Q: What does DFT (r2SCAN) give for O substituting for N at the Σ5 (210)[001] symmetric tilt grain boundary in rock-salt TiN (most energetically favourable site, 1 impurity atom per 0.80 nm²)?
A: The shortest O-Ti distance from the solute is 2.04 Å, the Bader charge of the O solute is -1.43 e and the Voronoi volume of the O solute is 12.6 Å³.